DFT results

Cu2CdSiSe4 (space group Pmn21) by r2SCAN+rVV10 → volumetric mass density 5.48 g/cm3, ΔE vs. competing phases -1 meV per atom, cohesive energy 3.61 eV per atom
Li2GeIrO6 (space group Pnn2, no. 34) by DFT-r2SCAN → formation enthalpy -1.52 eV per atom
AuNiAs2 (space group P-3m1, no. 164), treated as non-magnetic by DFT-r2SCAN → volume 17.0 Å³ per atom
MnCsI3 (space group P63/mmc, no. 194) by DFT-HSE06 → theoretical E_gap 3.85 eV
CrNiKF6 (space group F-43m, no. 216) by r2SCAN+U → volumetric mass density 3.63 g/cm3, ΔE vs. competing phases 16 meV per atom
Co2VB6 (space group P6/mmm, no. 191) by DFT-r2SCAN → formation enthalpy -0.17 eV per atom
RhFeScGe (space group F-43m, no. 216), treated as non-magnetic by DFT-r2SCAN → volume 13.8 Å³ per atom
Al4Os5 (space group I4/mmm, no. 139) by DFT-r2SCAN → volumetric mass density 14.42 g/cm3, ΔE vs. competing phases 50 meV per atom, cohesive energy 6.48 eV per atom, density of states at the Fermi level 0.56 per eV per atom